Calculated properties

Within HISS, monoclinic Pd2Cd in C2/m (keeping the Pd2In lattice) is found to have a computed E_gap of 0.00 eV.

W3TiC2Ge2 in P3m1 was studied in LDA (VWN), where its computed E_gap equals 0.00 eV.

Within optB88-vdW, hexagonal LuVN2 in P6_3/mmc is found to have a computed E_gap of 0.00 eV.

ZnInBiTe in R3m was studied in HSE, where its computed E_gap equals 0.00 eV.